DFT results

Calculations on the fifth transition state in the aqueous cleavage of the Si-N bond of SiF3-N(SiH3)2 (a cluster model of silicon nitride) by water (helped by H2SO4) (3 further explicit waters, etchant at 1 mol/L, its parts already together, associative path; at this point: Si-N breaks) with ωB97M-V/SMD//B3LYP-D4 yield a Wiberg bond index of the Si–N bond to the leaving group of 0.16, an IAO partial charge of the central Si of 2.07 e and a charge of the departing N atom in the intrinsic atomic orbital basis of -1.15 e.
Calculations on TS3 for Si–N cleavage in Si(NH2)3-NHSi(OH)3 (Si3N4 cluster model) by HF in water (3 further explicit waters, etchant at 1 mol/L, associative path; at this point: H transfer) with ωB97M-V/SMD//B3LYP-D4 yield a Wiberg bond index of the Si–N bond to the leaving group of 0.38, an IAO partial charge of the central Si of 1.78 e and a charge of the departing N atom in the intrinsic atomic orbital basis of -0.98 e.
With ωB97M-V/SMD//B3LYP-D4, we obtain for the third transition state in the aqueous cleavage of the Si-N bond of Si(NHSiH3)(NH2)2-NH2 (a cluster model of silicon nitride) by acid hydrolysis with H3O⁺ (3 further explicit waters, etchant at 1 mol/L, associative path; at this point: 2 H transfers) a Wiberg bond index of the Si–N bond to the leaving group of 0.39, an IAO partial charge of the central Si of 1.72 e and a charge of the departing N atom in the intrinsic atomic orbital basis of -0.77 e.
With ωB97M-V/SMD//B3LYP-D4, we obtain for the first saddle point on the reaction path for Si–N bond rupture by HF in water-solvated Si(NH2)3-NHSi(CH3)3 (cluster model for SiCN) (3 further explicit waters, etchant at 1 mol/L, associative path; at this point: Si-F forms) a Wiberg bond index of the Si–N bond to the leaving group of 0.77, an IAO partial charge of the central Si of 1.74 e, a charge of the departing N atom in the intrinsic atomic orbital basis of -1.18 e and a Wiberg bond index of the forming Si–F bond of 0.19.
With ωB97M-V/SMD//B3LYP-D4, we obtain for the third transition state in the aqueous cleavage of the Si-N bond of Si(NH2)2(OH)-NHSiH3 (a cluster model of silicon nitride) by H3PO4 with H3O⁺ (3 further explicit waters, etchant at 1 mol/L, its parts already together, associative path; at this point: H transfer) a Wiberg bond index of the Si–N bond to the leaving group of 0.47, an IAO partial charge of the central Si of 1.81 e and a charge of the departing N atom in the intrinsic atomic orbital basis of -0.94 e.
With ωB97M-V/SMD//B3LYP-D4, we obtain for the intermediate in the aqueous cleavage of the Si-N bond of Si(OH)3-NH2 (a cluster model of silicon nitride) by H2F3⁻ (3 further explicit waters, etchant at 1 mol/L, associative path; at this point: adduct) a Wiberg bond index of the Si–N bond to the leaving group of 0.42, an IAO partial charge of the central Si of 1.90 e, a charge of the departing N atom in the intrinsic atomic orbital basis of -0.77 e and a Wiberg bond index of the newly formed Si–F bond of 0.50.
Calculations on the intermediate in the aqueous cleavage of the Si-N bond of Si(NHSiH3)3-NH2 (a cluster model of silicon nitride) by HF2⁻ (3 further explicit waters, etchant at 1 mol/L, associative path; at this point: adduct) with ωB97M-V/SMD//B3LYP-D4 yield a Wiberg bond index of the Si–N bond to the leaving group of 0.45, an IAO partial charge of the central Si of 1.74 e, a charge of the departing N atom in the intrinsic atomic orbital basis of -0.77 e and a Wiberg bond index of the newly formed Si–F bond of 0.43.
With ωB97M-V/SMD//B3LYP-D4, we obtain for the second intermediate in the aqueous cleavage of the Si-N bond of Si(NH2)2F-NHSiH3 (a cluster model of silicon nitride) by HF with HCl (3 further explicit waters, etchant at 1 mol/L, its parts already together, associative path; at this point: adduct) a Wiberg bond index of the Si–N bond to the leaving group of 0.55, an IAO partial charge of the central Si of 1.88 e and a charge of the departing N atom in the intrinsic atomic orbital basis of -0.98 e.
With ωB97M-V/SMD//B3LYP-D4, we obtain for the third intermediate in the aqueous cleavage of the Si-N bond of Si(SiH3)(NH2)2-NHSiH3 (a cluster model of silicon-rich nitride) by HF with H3O⁺ (3 further explicit waters, etchant at 1 mol/L, its parts already together, associative path; at this point: adduct) a Wiberg bond index of the Si–N bond to the leaving group of 0.62, an IAO partial charge of the central Si of 1.46 e and a charge of the departing N atom in the intrinsic atomic orbital basis of -1.15 e.
With ωB97M-V/SMD//B3LYP-D4, we obtain for the fourth transition state in the aqueous cleavage of the Si-N bond of Si(NH2)2(OH)-N(SiH3)2 (a cluster model of silicon nitride) by HF with H3O⁺ (3 further explicit waters, etchant at 1 mol/L, its parts already together, associative path; at this point: H transfer) a Wiberg bond index of the Si–N bond to the leaving group of 0.62, an IAO partial charge of the central Si of 1.79 e and a charge of the departing N atom in the intrinsic atomic orbital basis of -1.32 e.
Calculations on the first transition state in the aqueous cleavage of the Si-N bond of Si(NH2)3-NHCH3 (a cluster model of SiCN) by F⁻ (3 further explicit waters, etchant at 1 mol/L, associative path; at this point: Si-F forms) with ωB97M-V/SMD//B3LYP-D4 yield a Wiberg bond index of the Si–N bond to the leaving group of 0.68, an IAO partial charge of the central Si of 1.72 e, a charge of the departing N atom in the intrinsic atomic orbital basis of -0.84 e and a Wiberg bond index of the forming Si–F bond of 0.16.
With ωB97M-V/SMD//B3LYP-D4, we obtain for the fourth intermediate in the aqueous cleavage of the Si-N bond of Si(NH2)F2-N(SiH3)2 (a cluster model of silicon nitride) by OH⁻ (3 further explicit waters, etchant at 1 mol/L, associative path; at this point: adduct) a Wiberg bond index of the Si–N bond to the leaving group of 0.38, an IAO partial charge of the central Si of 1.86 e and a charge of the departing N atom in the intrinsic atomic orbital basis of -1.13 e.
With ωB97M-V/SMD//B3LYP-D4, we obtain for the fourth intermediate in the aqueous cleavage of the Si-N bond of Si(SiH3)(NH2)2-NHSiH3 (a cluster model of silicon-rich nitride) by HF (3 further explicit waters, etchant at 1 mol/L, associative path; at this point: adduct) a Wiberg bond index of the Si–N bond to the leaving group of 0.45, an IAO partial charge of the central Si of 1.47 e and a charge of the departing N atom in the intrinsic atomic orbital basis of -0.96 e.
With ωB97M-V/SMD//B3LYP-D4, we obtain for the fourth transition state in the aqueous cleavage of the Si-N bond of Si(OSiH3)2(NH2)-NHSiH3 (a cluster model of silicon oxynitride) by HF with H3O⁺ (3 further explicit waters, etchant at 1 mol/L, its parts already together, associative path; at this point: Si-N breaks) a Wiberg bond index of the Si–N bond to the leaving group of 0.04, an IAO partial charge of the central Si of 1.92 e and a charge of the departing N atom in the intrinsic atomic orbital basis of -1.02 e.
Calculations on the third transition state in the aqueous cleavage of the Si-N bond of Si(NH2)3-NH2 (a cluster model of silicon nitride) by HF with acetic acid (3 further explicit waters, etchant at 1 mol/L, its parts already together, associative path; at this point: Si-O forms) with ωB97M-V/SMD//B3LYP-D4 yield a Wiberg bond index of the Si–N bond to the leaving group of 0.48, an IAO partial charge of the central Si of 1.80 e, a charge of the departing N atom in the intrinsic atomic orbital basis of -0.77 e and a Wiberg bond index of the forming Si–O bond of 0.07.
Calculations on the second intermediate in the aqueous cleavage of the Si-N bond of Si(NHSiH3)2F-NHSiH3 (a cluster model of silicon nitride) by HF with acetic acid (3 further explicit waters, etchant at 1 mol/L, its parts already together, associative path; at this point: adduct) with ωB97M-V/SMD//B3LYP-D4 yield a Wiberg bond index of the Si–N bond to the leaving group of 0.76, an IAO partial charge of the central Si of 1.83 e and a charge of the departing N atom in the intrinsic atomic orbital basis of -1.16 e.